DFT results

Formula & Method & Remark & Result \\
\hline
one Xe atom on free-standing graphene with a six-atom hole (one ring) & transition-state theory on rev-vdW-DF2 on r2SCAN+rVV10 geometries & not checked against measurements; rough, by a factor of ten or more; no tunnelling & log10 k (through-sheet barrier-crossing rate k in s⁻¹ per opening, from gas at 1 bar, 25 °C) 3.1; log10 k (through-sheet barrier-crossing rate k in s⁻¹ per opening, from gas at 1 bar, 400 °C) 4.8 \\
one Si atom on defective freestanding ML 1H-WS2 (single S vacancy in the top plane) & transition-state theory on RPBE-D3(0) on r2SCAN+rVV10 geometries & not checked against measurements; bonds of the sheet break open; the atom probably desorbs more easily than it passes; assumes that the spin changes freely; rough, by a factor of ten or more; no tunnelling & log10 k in s⁻¹ for penetration from the landing site, arrival from above, 25 °C -61.2; log10 k in s⁻¹ for penetration from the landing site, arrival from above, 400 °C -20.1 \\
single N atom on free-standing graphene, V6 pore, 6 rim C–H terminations (one H per rim atom) & transition-state theory on r2SCAN+rVV10 & not checked against measurements; bonds of the sheet break open; rough, by a factor of ten or more; no tunnelling & base-10 logarithm of the through-sheet barrier-crossing rate in s⁻¹ (from the landing position, 25 °C) -2.2; log10 ν₀ for crossing through the sheet from the landing site, 25 °C (ν₀ in s⁻¹) 12.9; base-10 logarithm of the through-sheet barrier-crossing rate in s⁻¹ (from the landing position, 400 °C) 6.3; log10 ν₀ for crossing through the sheet from the landing site, 400 °C (ν₀ in s⁻¹) 12.9 \\